Relaxed structures from a DFT study of Sc on Ga's site at the threading screw (c-type) dislocation in GaN (P63mc)

They can include metastable forms and reference structures, such as a clean host or a free molecule. Learned potentials proposed many of the starting structures, and made any amorphous part.

The defect in the dipole's cell (Ga335N336Sc), relaxed in r2SCAN:
672
Lattice="17.5781 -19.2567 2.5678 20.6375 19.2567 -2.5087 0 0 10.3674" pbc="T T T"
N 15.379 13.306 -1.401
N 16.966 10.537 -1.343
N 23.313 10.564 -1.303
N 24.895 13.33 -1.291
N 20.139 10.554 -1.245
N 18.544 13.317 -1.194
N 21.721 13.325 -1.163
N 20.114 16.087 -0.951
N 23.291 16.094 -0.992
Ga 13.75 8.7 -0.921
Ga 26.52 8.731 -0.882
Ga 15.345 11.456 -0.807
Ga 15.344 5.95 -0.66
Ga 24.921 5.988 -0.671
Ga 16.941 8.704 -0.686
Ga 23.329 8.729 -0.665
Ga 24.925 11.478 -0.731
Ga 20.135 8.718 -0.598
Ga 18.535 11.462 -0.623
Ga 21.731 11.471 -0.598
Ga 16.93 14.215 -0.581
Ga 18.54 5.964 -0.509
Ga 21.732 5.979 -0.509
Ga 20.126 14.214 -0.464
Ga 23.321 14.223 -0.51
N 4.25 3.241 -0.251
Ga 16.952 3.214 -0.326
Ga 20.142 3.226 -0.275
Ga 23.323 3.245 -0.338
Ga 18.515 16.96 -0.245
Ga 21.703 16.966 -0.226
Ga 12.197 0.462 0.02
Ga 15.384 0.468 -0.007
Ga 18.567 0.471 0.006
Ga 21.736 0.484 0.017
Ga 24.877 0.517 -0.003
N 32.85 3.23 0.013
N 7.495 3.23 0.058
N 9.263 0.388 0.234
Ga 2.635 2.288 0.232
Ga 23.382 -2.263 0.384
Ga 5.829 2.287 0.353
Ga 34.474 2.268 0.388
N 28.251 -3.164 0.48
Ga 13.825 -2.283 0.482
N 9.052 5.95 0.5
N 31.229 5.964 0.489
Ga 26.562 -2.237 0.614
Sc 31.256 2.034 0.646
N 29.586 3.212 0.684
N 10.62 8.704 0.692
N 29.656 8.732 0.742
Ga 24.979 -5.017 0.782
N 8.947 -3.144 0.777
N 10.739 3.214 0.807
N 7.43 -5.924 0.921
Ga 12.243 -5.022 0.91
Ga 10.634 -2.243 0.939
Ga 9.051 2.385 0.871
Ga 7.394 5.032 0.871
Ga 32.875 5.012 0.857
N 28.061 5.973 0.943
N 12.221 5.945 0.97
N 13.792 8.697 1.035
Ga 10.65 -7.769 1.145
Ga 26.568 -7.783 1.077
N 31.376 -3.152 1.13
Ga 8.986 7.779 1.147
N 26.484 8.735 1.073
N 15.391 11.442 1.146
Ga 28.152 -4.997 1.179
N 24.899 11.498 1.224
N 5.813 -3.163 1.315
Ga 29.707 5.021 1.331
N 15.371 5.921 1.297
N 24.9 5.959 1.284
N 16.964 8.688 1.268
N 23.313 8.723 1.289
N 18.553 11.465 1.33
Ga 29.74 -7.787 1.439
Ga 9.063 -4.983 1.364
N 13.8 3.137 1.437
N 26.485 3.18 1.351
Ga 10.582 5.024 1.389
N 18.551 5.934 1.446
N 21.729 5.949 1.445
N 20.138 8.707 1.355
N 21.725 11.481 1.355
N 16.977 14.226 1.371
N 23.309 14.254 1.444
Ga 7.478 -7.769 1.501
N 34.513 -3.157 1.51
Ga 29.743 -2.174 1.521
Ga 12.163 7.787 1.533
N 20.138 14.238 1.489
N 16.971 3.166 1.631
N 23.329 3.185 1.619
Ga 28.114 7.808 1.553
Ga 13.756 10.536 1.64
Ga 31.326 -5.026 1.67
N 7.161 -0.37 1.662
N 28.252 0.377 1.72
N 20.152 3.18 1.681
Ga 26.522 10.568 1.719
N 18.55 16.997 1.707
N 21.714 17.003 1.728
Ga 5.876 -5.03 1.785
N 4.162 -0.39 1.805
Ga 26.527 5.061 1.824
Ga 15.346 7.782 1.836
Ga 15.368 13.257 1.83
Ga 7.396 -2.252 1.889
N 1.02 -0.408 1.853
N 36.06 -0.406 1.92
N 32.841 -0.316 1.859
N 15.413 0.395 1.948
Ga 28.118 2.313 1.863
Ga 13.751 5.027 1.866
Ga 24.929 7.813 1.852
Ga 16.95 10.527 1.887
Ga 23.333 10.561 1.927
Ga 24.929 13.32 1.936
N 29.577 -0.23 2.022
N 12.25 0.29 1.976
N 18.588 0.419 1.962
N 21.774 0.426 1.974
N 24.976 0.417 1.96
Ga 18.544 7.791 1.995
Ga 21.737 7.806 2.002
Ga 20.14 10.547 1.985
Ga 18.543 13.287 2.034
Ga 32.895 -2.267 2.133
Ga 12.23 2.219 2.054
Ga 16.949 5.042 2.097
Ga 23.336 5.062 2.088
Ga 21.734 13.303 2.066
Ga 4.248 -2.279 2.187
N 2.618 2.352 2.188
Ga 20.144 5.052 2.164
Ga 23.322 16.058 2.235
N 15.412 -16.031 2.31
N 18.614 -16.023 2.252
N 17.016 -2.336 2.279
N 20.208 -2.325 2.263
N 23.412 -2.321 2.343
Ga 8.804 0.344 2.308
Ga 15.38 2.288 2.317
Ga 24.935 2.317 2.29
N 5.804 2.38 2.302
Ga 20.128 16.042 2.277
N 13.837 -2.361 2.434
Ga 18.562 2.301 2.398
Ga 21.749 2.31 2.399
N 34.432 2.355 2.355
N 17.002 -13.289 2.506
N 20.212 -13.284 2.511
N 18.614 -5.07 2.485
N 21.812 -5.062 2.533
N 18.608 -10.548 2.607
N 17.011 -7.812 2.632
N 20.213 -7.806 2.617
N 15.419 -5.08 2.585
N 26.645 -2.34 2.593
Ga 2.599 0.462 2.589
Ga 5.716 0.475 2.584
N 13.793 -13.284 2.663
N 23.425 -13.289 2.69
N 15.404 -10.55 2.688
N 21.815 -10.546 2.684
N 25.01 -5.05 2.737
Ga 17.005 -0.453 2.7
Ga 20.182 -0.444 2.704
Ga 23.371 -0.431 2.733
Ga 34.479 0.455 2.685
Ga 37.653 0.454 2.667
Ga 17.023 -16.976 2.805
N 13.812 -7.815 2.798
N 23.413 -7.8 2.754
Ga 13.845 -0.459 2.753
Ga 26.578 -0.427 2.753
Ga 31.386 0.566 2.837
N 8.964 2.27 2.827
N 31.179 2.446 2.751
N 7.422 5.06 2.825
N 32.845 5.087 2.818
N 25.016 -10.551 2.914
N 12.199 -10.537 2.916
N 12.232 -5.09 2.862
N 10.679 -2.421 2.898
N 26.602 -7.8 3.033
Ga 18.616 -3.201 2.979
Ga 21.803 -3.189 3.015
Ga 4.202 3.213 2.976
Ga 15.417 -14.226 3.13
Ga 18.608 -14.221 3.061
Ga 21.793 -14.22 3.147
N 10.609 -7.77 3.102
N 28.201 -5.067 3.137
Ga 15.444 -3.21 3.067
Ga 10.716 -0.534 3.106
N 9.031 7.767 3.105
Ga 17.016 -11.471 3.24
Ga 20.202 -11.465 3.24
Ga 17.028 -5.96 3.205
Ga 20.209 -5.951 3.182
Ga 25 -3.167 3.188
Ga 15.431 -8.719 3.344
Ga 18.614 -8.712 3.257
Ga 21.797 -8.707 3.322
Ga 23.391 -5.942 3.309
N 9.01 -4.99 3.325
Ga 7.377 3.18 3.27
Ga 32.856 3.217 3.255
N 29.628 5.036 3.293
Ga 13.828 -11.468 3.393
Ga 23.384 -11.468 3.401
N 29.786 -7.798 3.396
Ga 13.853 -5.974 3.385
Ga 12.302 -3.24 3.365
N 10.627 4.971 3.351
Ga 24.974 -8.712 3.535
N 7.433 -7.753 3.458
N 29.923 -2.477 3.462
N 12.205 7.752 3.491
N 28.067 7.799 3.51
Ga 12.239 -8.704 3.574
Ga 26.556 -5.953 3.601
N 31.416 -5.083 3.619
N 13.791 10.527 3.596
Ga 10.65 -11.468 3.688
Ga 10.655 -5.933 3.728
N 5.845 -4.979 3.743
Ga 28.187 -3.239 3.694
Ga 8.979 5.925 3.725
Ga 31.284 5.951 3.71
N 26.488 10.567 3.674
N 7.429 -2.171 3.848
N 27.964 2.267 3.816
N 13.796 4.986 3.824
N 26.46 5.046 3.779
N 15.377 7.763 3.792
N 24.896 7.805 3.806
N 16.968 10.533 3.84
N 15.382 13.297 3.782
Ga 9.064 -8.694 3.905
Ga 28.15 -8.713 3.864
Ga 29.651 3.211 3.916
N 18.554 7.779 3.948
Ga 10.572 8.698 3.919
N 20.141 10.551 3.938
N 23.314 10.563 3.881
N 24.896 13.33 3.892
Ga 29.75 -5.968 4.024
Ga 9.08 -3.164 3.981
N 12.242 2.177 3.998
Ga 10.565 3.138 3.999
N 23.305 5.041 4.041
N 21.726 7.795 3.955
Ga 29.702 8.723 3.969
N 18.551 13.308 3.987
N 21.723 13.323 4.021
Ga 7.478 -5.929 4.148
N 32.992 -2.258 4.078
N 4.255 -2.232 4.143
Ga 29.704 -0.712 4.126
N 16.967 5.012 4.051
N 20.14 5.028 4.117
N 24.873 2.285 4.241
Ga 12.154 5.931 4.197
Ga 28.105 5.974 4.167
N 20.118 16.082 4.232
N 23.293 16.093 4.192
N 15.383 2.247 4.271
Ga 13.75 8.698 4.263
Ga 26.521 8.731 4.301
Ga 31.393 -3.3 4.377
N 18.558 2.266 4.352
N 21.727 2.276 4.352
Ga 15.347 11.45 4.377
Ga 5.896 -3.175 4.54
N 2.644 0.502 4.541
N 5.848 0.536 4.516
Ga 15.344 5.949 4.524
Ga 24.92 5.989 4.513
Ga 16.941 8.702 4.497
Ga 23.329 8.728 4.519
Ga 24.925 11.477 4.453
N 34.498 0.487 4.638
N 37.674 0.493 4.621
Ga 26.504 3.26 4.579
Ga 20.136 8.716 4.585
Ga 18.538 11.456 4.561
Ga 21.732 11.47 4.585
Ga 16.938 14.2 4.6
Ga 34.526 -3.231 4.729
N 13.776 -0.508 4.709
N 16.977 -0.49 4.655
N 20.157 -0.482 4.658
N 23.312 -0.478 4.685
N 26.395 -0.479 4.711
N 31.3 0.378 4.734
Ga 13.743 3.2 4.66
Ga 18.54 5.963 4.675
Ga 21.732 5.979 4.674
Ga 20.129 14.211 4.72
Ga 23.322 14.222 4.673
N 17.002 -16.915 4.762
Ga 23.322 3.245 4.846
N 18.6 -3.226 4.934
Ga 7.506 -0.403 4.901
Ga 27.997 0.523 4.918
N 4.249 3.241 4.933
Ga 16.952 3.213 4.857
Ga 20.142 3.226 4.909
Ga 18.518 16.953 4.936
N 18.604 -14.174 5.016
N 15.393 -3.231 5.024
N 21.805 -3.222 4.971
Ga 4.257 -0.449 5.039
Ga 21.705 16.964 4.957
N 15.404 -14.178 5.086
N 21.801 -14.166 5.1
N 20.213 -5.963 5.137
N 25.016 -3.217 5.148
Ga 1.057 -0.461 5.081
Ga 32.918 -0.52 5.094
Ga 36.088 -0.473 5.144
N 10.464 -0.405 5.087
N 17.006 -11.442 5.193
N 20.208 -11.438 5.193
N 18.61 -8.703 5.211
N 17.006 -5.966 5.159
Ga 12.197 0.462 5.204
Ga 15.384 0.467 5.176
Ga 18.567 0.471 5.19
Ga 21.735 0.484 5.201
Ga 24.875 0.516 5.18
N 7.495 3.23 5.241
N 32.816 3.216 5.221
N 13.804 -11.44 5.348
N 15.405 -8.704 5.298
N 21.815 -8.704 5.276
N 13.796 -5.962 5.342
N 23.419 -5.963 5.266
N 12.167 -3.205 5.329
N 23.411 -11.449 5.355
N 9.263 0.388 5.418
Ga 2.633 2.288 5.415
Ga 15.412 -16.056 5.538
Ga 18.601 -16.049 5.48
N 12.199 -8.7 5.531
N 25.015 -8.719 5.492
Ga 17.007 -2.283 5.508
Ga 20.194 -2.278 5.49
Ga 5.828 2.287 5.536
N 10.606 -11.459 5.646
N 26.617 -5.961 5.559
Ga 23.381 -2.263 5.568
Ga 34.465 2.261 5.578
Ga 17.011 -13.301 5.735
Ga 20.194 -13.295 5.74
N 10.591 -5.933 5.688
Ga 18.611 -5.034 5.715
N 28.242 -3.181 5.653
Ga 13.825 -2.282 5.666
N 9.052 5.949 5.684
N 31.227 5.966 5.67
Ga 18.607 -10.544 5.837
N 28.198 -8.728 5.822
Ga 20.204 -7.787 5.847
Ga 15.426 -5.037 5.816
Ga 21.798 -5.028 5.762
Ga 26.561 -2.239 5.796
Ga 13.831 -13.297 5.887
Ga 23.377 -13.302 5.917
Ga 15.424 -10.545 5.917
Ga 21.793 -10.543 5.912
N 9.02 -8.697 5.862
Ga 17.019 -7.79 5.862
Ga 31.263 2.262 5.887
N 29.588 3.206 5.869
N 10.619 8.702 5.876
N 29.656 8.732 5.926
Ga 13.833 -7.79 6.028
Ga 23.39 -7.786 5.983
N 29.792 -5.956 5.981
Ga 24.978 -5.018 5.965
N 8.947 -3.144 5.961
N 10.739 3.214 5.99
Ga 32.872 5.026 6.049
Ga 24.978 -10.555 6.142
Ga 12.238 -10.543 6.143
N 7.43 -5.924 6.104
Ga 12.243 -5.022 6.093
Ga 10.634 -2.243 6.122
Ga 9.05 2.385 6.055
Ga 7.393 5.031 6.055
N 28.063 5.965 6.123
N 12.221 5.944 6.153
N 13.792 8.695 6.219
Ga 10.65 -7.768 6.328
Ga 26.566 -7.786 6.26
N 31.386 -3.172 6.307
Ga 8.985 7.778 6.331
N 26.485 8.732 6.256
N 15.392 11.436 6.33
Ga 28.146 -5.009 6.362
N 24.9 11.497 6.408
Ga 9.063 -4.983 6.548
N 5.814 -3.163 6.499
N 26.499 3.173 6.536
Ga 29.71 5.026 6.513
N 15.371 5.92 6.481
N 24.904 5.955 6.468
N 16.965 8.685 6.452
N 20.139 8.705 6.539
N 23.314 8.721 6.473
N 18.556 11.458 6.514
N 21.727 11.479 6.539
Ga 29.739 -7.792 6.623
N 13.8 3.137 6.621
Ga 10.582 5.023 6.573
N 18.552 5.933 6.63
N 21.73 5.947 6.629
N 16.985 14.208 6.554
N 23.31 14.253 6.628
Ga 7.478 -7.769 6.684
N 34.528 -3.181 6.685
Ga 29.723 -2.232 6.694
Ga 12.163 7.785 6.717
Ga 28.114 7.804 6.735
N 20.14 14.234 6.673
N 7.162 -0.37 6.846
N 16.972 3.165 6.815
N 23.332 3.184 6.803
Ga 13.756 10.534 6.824
Ga 31.328 -5.039 6.855
N 28.236 0.357 6.893
N 20.153 3.179 6.865
Ga 26.523 10.567 6.902
N 18.55 16.989 6.891
N 21.715 17.001 6.911
Ga 5.876 -5.03 6.969
N 1.024 -0.41 7.037
N 4.164 -0.39 6.989
N 32.906 -0.401 7.043
Ga 28.133 2.293 7.043
Ga 26.53 5.055 7.009
Ga 15.346 7.781 7.02
Ga 24.931 7.811 7.036
Ga 15.371 13.251 7.014
Ga 7.397 -2.252 7.072
N 36.072 -0.414 7.103
N 15.413 0.395 7.132
N 18.588 0.419 7.146
N 24.974 0.414 7.144
Ga 13.751 5.027 7.05
Ga 16.951 10.524 7.071
Ga 23.335 10.56 7.111
Ga 24.93 13.319 7.12
N 29.516 -0.309 7.219
N 12.25 0.29 7.159
N 21.773 0.426 7.158
Ga 12.23 2.219 7.237
Ga 18.545 7.79 7.179
Ga 21.739 7.804 7.186
Ga 20.142 10.544 7.169
Ga 18.548 13.278 7.219
Ga 32.911 -2.317 7.321
Ga 16.949 5.041 7.28
Ga 20.145 5.051 7.348
Ga 23.337 5.06 7.272
Ga 21.735 13.301 7.25
N 18.611 -16.022 7.436
Ga 4.249 -2.279 7.371
N 20.208 -2.325 7.446
N 2.621 2.352 7.372
Ga 23.323 16.057 7.419
N 15.399 -16.028 7.495
N 17.016 -2.336 7.463
N 23.41 -2.322 7.527
Ga 8.805 0.344 7.492
Ga 15.38 2.288 7.501
Ga 24.94 2.315 7.472
N 34.452 2.336 7.537
N 5.805 2.381 7.486
Ga 20.131 16.04 7.46
N 13.837 -2.361 7.618
Ga 18.563 2.3 7.582
Ga 21.751 2.31 7.583
N 17 -13.289 7.69
N 20.211 -13.284 7.695
N 18.613 -5.07 7.669
N 21.811 -5.063 7.717
N 13.79 -13.289 7.845
N 18.608 -10.548 7.791
N 17.01 -7.812 7.815
N 20.212 -7.807 7.8
N 15.418 -5.08 7.769
N 26.642 -2.343 7.775
Ga 2.602 0.462 7.773
Ga 5.717 0.475 7.767
Ga 31.359 0.481 7.827
N 23.424 -13.29 7.874
N 15.403 -10.552 7.871
N 21.815 -10.546 7.867
N 23.412 -7.802 7.938
N 25.007 -5.052 7.92
Ga 13.845 -0.459 7.937
Ga 17.005 -0.453 7.884
Ga 20.182 -0.444 7.888
Ga 23.369 -0.431 7.917
Ga 26.573 -0.43 7.937
Ga 34.487 0.435 7.874
Ga 37.658 0.451 7.85
N 31.241 2.388 7.889
Ga 17.017 -16.973 7.987
N 13.812 -7.815 7.982
N 12.232 -5.09 8.046
N 8.964 2.271 8.011
N 7.422 5.061 8.009
N 32.845 5.08 8
N 25.015 -10.554 8.098
N 12.199 -10.537 8.1
N 10.679 -2.421 8.082
Ga 18.607 -14.221 8.245
N 26.599 -7.806 8.216
Ga 18.615 -3.201 8.162
Ga 21.801 -3.189 8.199
Ga 4.203 3.213 8.159
Ga 15.417 -14.226 8.315
Ga 21.793 -14.22 8.33
N 10.609 -7.77 8.286
N 28.191 -5.082 8.32
Ga 15.444 -3.21 8.251
Ga 10.717 -0.534 8.29
N 9.032 7.767 8.289
Ga 17.016 -11.471 8.424
Ga 20.201 -11.466 8.424
Ga 18.613 -8.712 8.441
Ga 17.027 -5.961 8.388
Ga 20.208 -5.951 8.366
Ga 24.998 -3.169 8.37
Ga 32.891 3.201 8.43
Ga 15.43 -8.72 8.528
Ga 21.796 -8.707 8.506
Ga 23.389 -5.943 8.493
N 9.01 -4.99 8.509
Ga 12.302 -3.24 8.549
Ga 7.378 3.18 8.454
N 10.627 4.972 8.535
N 29.63 5.042 8.473
Ga 13.828 -11.469 8.577
Ga 23.383 -11.469 8.585
N 7.433 -7.753 8.642
N 29.785 -7.804 8.58
Ga 13.853 -5.974 8.569
N 29.908 -2.541 8.622
Ga 24.972 -8.715 8.72
N 12.205 7.753 8.675
N 28.067 7.799 8.692
Ga 12.239 -8.704 8.758
Ga 26.55 -5.961 8.786
N 31.417 -5.1 8.804
N 13.791 10.53 8.78
Ga 10.65 -11.466 8.873
Ga 10.655 -5.933 8.912
N 5.845 -4.98 8.927
Ga 28.174 -3.256 8.884
Ga 8.979 5.926 8.908
Ga 31.291 5.948 8.9
N 26.488 10.567 8.858
Ga 28.149 -8.717 9.048
N 7.429 -2.171 9.031
N 27.963 2.253 8.998
N 13.796 4.986 9.008
N 26.463 5.042 8.964
N 15.377 7.764 8.976
N 24.896 7.804 8.99
Ga 9.063 -8.694 9.089
Ga 29.621 3.232 9.091
N 18.553 7.78 9.132
N 21.725 7.796 9.139
Ga 10.573 8.7 9.103
Ga 29.747 -5.974 9.207
Ga 9.08 -3.164 9.165
N 12.242 2.177 9.182
Ga 10.565 3.138 9.183
N 16.967 5.013 9.235
N 23.305 5.04 9.225
Ga 29.702 8.722 9.153
Ga 7.478 -5.929 9.332
N 33.003 -2.321 9.263
N 4.255 -2.232 9.327
Ga 29.691 -0.765 9.255
N 20.139 5.028 9.301
N 24.872 2.284 9.423
Ga 12.154 5.932 9.38
Ga 28.103 5.979 9.357
N 15.383 2.247 9.455
N 18.558 2.266 9.536
N 21.727 2.276 9.536
Ga 31.382 -3.317 9.562
Ga 5.896 -3.175 9.724
N 31.291 0.218 9.719
N 2.644 0.501 9.725
N 5.848 0.536 9.7
N 16.977 -0.49 9.839
N 20.158 -0.482 9.842
N 34.485 0.469 9.83
N 37.671 0.489 9.805
Ga 13.743 3.2 9.844
Ga 26.503 3.253 9.763
N 17.009 -16.918 9.944
Ga 34.537 -3.254 9.919
N 13.776 -0.508 9.893
N 23.313 -0.477 9.869
N 26.397 -0.478 9.899
N 18.6 -3.226 10.118
Ga 7.506 -0.403 10.085
Ga 28.016 0.496 10.108
N 18.604 -14.174 10.2
N 15.393 -3.232 10.208
N 21.806 -3.222 10.155
Ga 32.897 -0.568 10.218
Ga 4.257 -0.449 10.223
N 15.403 -14.182 10.271
N 21.801 -14.166 10.284
N 17.006 -5.966 10.343
N 20.213 -5.963 10.32
N 25.017 -3.217 10.332
Ga 1.056 -0.462 10.265
Ga 36.084 -0.479 10.328
N 10.464 -0.405 10.271
N 17.006 -11.442 10.377
N 20.209 -11.438 10.377
N 18.61 -8.703 10.394
N 23.42 -5.963 10.45
N 13.804 -11.442 10.531
N 23.411 -11.448 10.539
N 15.405 -8.704 10.482
N 21.815 -8.704 10.46
N 13.796 -5.962 10.526
N 12.167 -3.205 10.512
Ga 15.422 -16.062 10.72
Ga 18.604 -16.05 10.664
N 12.199 -8.701 10.714
N 25.016 -8.717 10.676
N 26.62 -5.956 10.746
Ga 17.008 -2.283 10.692
Ga 20.195 -2.278 10.674
N 10.607 -11.462 10.83
Ga 17.011 -13.302 10.919
Ga 20.194 -13.295 10.924
N 10.591 -5.933 10.872
Ga 18.611 -5.034 10.899
Ga 21.798 -5.028 10.946
Ga 18.607 -10.544 11.021
N 9.02 -8.698 11.046
N 28.199 -8.726 11.006
Ga 17.019 -7.791 11.046
Ga 20.205 -7.787 11.03
Ga 15.426 -5.037 10.999
Ga 13.831 -13.301 11.074
Ga 23.377 -13.301 11.1
Ga 15.424 -10.546 11.101
Ga 21.793 -10.542 11.096
Ga 13.833 -7.79 11.212
Ga 23.39 -7.785 11.166
N 29.793 -5.95 11.164
Ga 24.979 -10.553 11.326
Ga 12.238 -10.544 11.327
